Al2Ca3Ga4 (space group C2/m), neutral Al_Ca (13-fold site), 27-atom host supercell by r2SCAN meta-GGA => DOS within ~0.4 eV of E_F 0.365 states/eV per atom
TaPt2Ni (space group F222) by DFT (PBEsol) => DOS within ~0.4 eV of E_F 0.473 states/eV per atom
Zr6RhSn (space group Pm-3) by HSE06 hybrid DFT => DOS within ~0.4 eV of E_F 0.871 states/eV per atom
Ti6Ga2C (space group P-62m), Zr substituting for Ti (14-fold site), 1 in 18 by HSE12s => DOS within ~0.4 eV of E_F 0.499 states/eV per atom
MoSe4Ta2Te2 (space group P3m1), neutral Va_Se (site 1 of 4), 36-atom host supercell by HSE12s (remark: doubtful: the cells may differ in a second way, such as a distortion that only some of them made, so their differences needn't come from the stated change) => DOS within ~0.4 eV of E_F 0.328 states/eV per atom
LaPt8Sr3 (space group Cm), neutral Va_Sr (next to 3 La, 12 Pt and 1 Sr), 36-atom host supercell by r2SCAN meta-GGA => DOS within ~0.4 eV of E_F 0.552 states/eV per atom
T′-La2CuO4 (space group I4/mmm), Sb substituting for Cu, 1 in 5 by DFT (PBEsol) (remark: doubtful: the average over energy may be far from the value at the Fermi level itself, and can even change the other way) => DOS within ~0.4 eV of E_F 0.106 states/eV per atom
NbSi4Ti (space group C2/m), neutral Va_Ti, 36-atom host supercell by HSE06 hybrid DFT => DOS within ~0.4 eV of E_F 0.245 states/eV per atom
AgCoRu6 (space group P4/mmm), neutral Va_Co, 32-atom host supercell by DFT (PBEsol) => DOS within ~0.4 eV of E_F 1.421 states/eV per atom
YGaAl2 (space group P4/mmm), Si substituting for Al, 1 in 16 by r²SCAN+SOC => DOS within ~0.4 eV of E_F 0.327 states/eV per atom
MnCo2Sn (space group Fm-3m) by DFT (PBEsol) => DOS within ~0.4 eV of E_F 0.441 states/eV per atom, spin polarisation in the vicinity of the Fermi level 48.82 %, largest local magnetic moment (spin contribution) 3.146 μB; vs experimental value: ordered moment = 3.6 μB (L2_1, for Mn)
Co2Ni2Pd2Si3 (space group Amm2) by SOGGA => DOS within ~0.4 eV of E_F 0.771 states/eV per atom
Mg5PtZn4 (space group P4/mmm) by MVS (remark: doubtful) => DOS within ~0.4 eV of E_F 0.240 states/eV per atom
AsBaIn (space group Pnma), P_As, 12.5% P-doped by DFT-LDA => DOS within ~0.4 eV of E_F 0.223 states/eV per atom
eta-carbide-type Cu2OTi4, Cd_Cu, 1-in-8 replacement by DFT (PBEsol) => DOS within ~0.4 eV of E_F 0.893 states/eV per atom, net spin magnetisation per cell 0.000 μB, largest local magnetic moment (spin contribution) 0.000 μB
Ba5Ga5Si (space group P-6m2) by DFT (PBEsol) => DOS within ~0.4 eV of E_F 0.456 states/eV per atom
AgCu2O4 (space group C2/c) by AM05 => DOS within ~0.4 eV of E_F 0.435 states/eV per atom
PtPd4Se8 (space group R-3m) by r²SCAN+SOC => DOS within ~0.4 eV of E_F 0.380 states/eV per atom
AlB2-type titanium diboride, Sn_Ti, 1-in-8 replacement by r²SCAN-L => DOS within ~0.4 eV of E_F 0.189 states/eV per atom
Au4Ca3Zn7 (space group P-1) by HSE06 hybrid DFT => DOS within ~0.4 eV of E_F 0.340 states/eV per atom
Ba2Al4Si3Ge (space group P-4m2), neutral Al vacancy (site 1 of 3), 30-atom cell by DFT (PBEsol) => DOS within ~0.4 eV of E_F 0.297 states/eV per atom
Al8Mo2Ti (space group Cm), neutral Va_Mo (next to 11 Al and 1 Ti), 33-atom host supercell by DFT-LDA => DOS within ~0.4 eV of E_F 0.450 states/eV per atom
Ca2Pd3PtSi4 (space group P-4m2), neutral Pt_Si (site 1 of 3), 40-atom host supercell by HSE06 hybrid DFT => DOS within ~0.4 eV of E_F 0.378 states/eV per atom
TiGaAl (space group I41/amd) by r2SCAN meta-GGA => DOS within ~0.4 eV of E_F 0.411 states/eV per atom